Computed values

SnSi5C6 (space group P3m1), +1.5% biaxial strain in the (10-10) plane, other dimensions held by HSE06@PBE -> computed smallest direct gap 3.425 eV
InScO₃ (space group #194), using the InAlO₃ cell parameters by LDA -> computed smallest direct gap 3.486 eV
monoclinic indium germanate by r²SCAN+rVV10 -> computed smallest direct gap 2.767 eV; vs experimental value: band gap 4.43 eV
GaScO3 (space group Cm) by LAK -> computed smallest direct gap 3.799 eV
ordered Ga₀.₅Al₀.₅Sb (space group #156), (101̄0)-plane biaxial strain: -1.5% by r2SCAN -> computed smallest direct gap 0.686 eV
Bi₂InSbTe₆, 2D sheet, biaxial in-plane strain ε = +0.5% by optB88-vdW -> computed smallest direct gap 0.872 eV
ordered ZnS₀.₅Se₀.₅ (space group #156), (0001)-plane biaxial strain: -3.6% by HSE06@PBE -> computed smallest direct gap 2.547 eV
ZrSnO₄ (space group #5) by HSE06 -> computed smallest direct gap 4.360 eV
niobium(V) oxide (space group #59) by LAK -> computed smallest direct gap 3.243 eV; vs experimental value: Nb2O5 (orthorhombic, Pbam): band gap 3.5 eV
AuCuI₂ (space group #160), under an applied pressure of 1.5 GPa by GLLB-SC -> computed smallest direct gap 1.029 eV
CaH₁₂O₆Br₂ (space group #150), +1% strain applied along the [0001] axis by HSE06@PBE -> computed smallest direct gap 5.519 eV
NiAs-type BaO (space group P63/mmc), -1.6% uniaxial strain along [1-100] by HSE06@PBE -> computed smallest direct gap 3.955 eV; vs experimental value: unstrained BaO (NaCl type, Fm-3m): smallest direct gap 3.98 eV (single crystal, 2 K, direct gap at X point)